PBE run on Mn1 Zn3 in Pm-3m (remark: not the ground state) finished: D(E) averaged from about 0.2 eV below to about 0.2 eV above E_F = 0.580 states/eV per atom, avg. Fermi velocity v_F = 5.075 10⁵ m/s, DOS spin polarization near E_F = -32.18 %, highest spin magnetic moment among all atomic sites = 2.919 μ_B [measured: Mn1 Zn3 (α): ordered moment 2.5 μB (for Mn, neutron diffraction)]
LDA run on ordered Ta0.75Nb0.25Ru in I4/mmm finished: D(E) averaged from about 0.2 eV below to about 0.2 eV above E_F = 0.882 states/eV per atom
rSCAN run on V2InC in P63/mmc finished: D(E) averaged from about 0.2 eV below to about 0.2 eV above E_F = 0.611 states/eV per atom
SCAN run on I1 Mo1 P1 in P-6m2 finished: D(E) averaged from about 0.2 eV below to about 0.2 eV above E_F = 0.687 states/eV per atom
PBEsol run on SrAg2Si2 in I4/mmm, +2% biaxial strain in the (001) plane finished: D(E) averaged from about 0.2 eV below to about 0.2 eV above E_F = 0.314 states/eV per atom, mean in-plane stress (negative in compression) = 2.269 GPa
LAK run on As1 Na1 in F-43m finished: D(E) averaged from about 0.2 eV below to about 0.2 eV above E_F = 2.233 states/eV per atom, avg. Fermi velocity v_F = 2.442 10⁵ m/s
PBE run on TaAl in R-3m finished: D(E) averaged from about 0.2 eV below to about 0.2 eV above E_F = 0.644 states/eV per atom, avg. Fermi velocity v_F = 4.725 10⁵ m/s
LDA (VWN) run on Co3 Pt2 in C2/m finished: D(E) averaged from about 0.2 eV below to about 0.2 eV above E_F = 1.038 states/eV per atom, DOS spin polarization near E_F = -54.54 %, highest spin magnetic moment among all atomic sites = 1.741 μ_B
PBEsol run on TiMoTe4, sheet, on the lattice of WMoTe4 finished: D(E) averaged from about 0.2 eV below to about 0.2 eV above E_F = 0.907 states/eV per atom
PBE run on La2FeScO6 in R-3 finished: D(E) averaged from about 0.2 eV below to about 0.2 eV above E_F = 0.559 states/eV per atom, DOS spin polarization near E_F = -100 %
PBEsol run on Hf1 Se4 V1 in P2/m, +1.5% biaxial strain in the (100) plane, other dimensions held (remark: doubtful: the average over energy may be far from the value at the Fermi level itself, and can even change the other way) finished: D(E) averaged from about 0.2 eV below to about 0.2 eV above E_F = 0.488 states/eV per atom, DOS spin polarization near E_F = 75.50 %
PBE run on Ni1 O1, two-dimensional (2D) nanosheet, -0.8% uniaxial strain in its plane, at right angles to a shortest lattice vector finished: D(E) averaged from about 0.2 eV below to about 0.2 eV above E_F = 0.644 states/eV per atom, DOS spin polarization near E_F = -44.31 %, highest spin magnetic moment among all atomic sites = 0.947 μ_B, E_strain = 0.815 meV/atom, uniaxial stress (tension positive) = -0.716 N/m
LDA (VWN) run on Ag2 Al1 Au1 in P3m1, at 2.5 GPa finished: D(E) averaged from about 0.2 eV below to about 0.2 eV above E_F = 0.199 states/eV per atom, avg. Fermi velocity v_F = 10.65 10⁵ m/s
PBE run on Co3 Pt1 Si4 in Amm2, +3.38% shear strain between [100] and [001] finished: D(E) averaged from about 0.2 eV below to about 0.2 eV above E_F = 0.571 states/eV per atom, DOS spin polarization near E_F = -30.60 %, highest spin magnetic moment among all atomic sites = 0.430 μ_B
LDA run on O3 Sc1 Ti1 in Pm-3m, at 4 GPa finished: D(E) averaged from about 0.2 eV below to about 0.2 eV above E_F = 0.475 states/eV per atom
WC run on Fe1 Mn2 Ni1 in P4/mmm (remark: doubtful) finished: D(E) averaged from about 0.2 eV below to about 0.2 eV above E_F = 1.391 states/eV per atom, avg. Fermi velocity v_F = 2.631 10⁵ m/s